DFT results

[transition-state theory on r2SCAN+rVV10] amorphous SiO2 with 4.1 OH per nm², dimethylbis(methylcyclopentadienyl)hafnium adsorbed on a full inhibitor layer of acetic acid (bound by AcOH + OH* → C2H3O2* + H2O; 3.4 per nm²), less one molecule per cell,, 1.45 nm² cell (remark: not checked against measurements; one patch of a glass that a learned potential made; the slab has a lower form; with estimated vibrations): Arrhenius activation energy of molecular desorption (250 °C) = 0.69 eV, log10 of the prefactor of molecular desorption in s⁻¹ (250 °C) = 18.4, log10 of the rate constant of molecular desorption in s⁻¹ (150 °C) = 10.2, log10 of the rate constant of molecular desorption in s⁻¹ (250 °C) = 11.8, log10 of the rate constant of molecular desorption in s⁻¹ (350 °C) = 12.8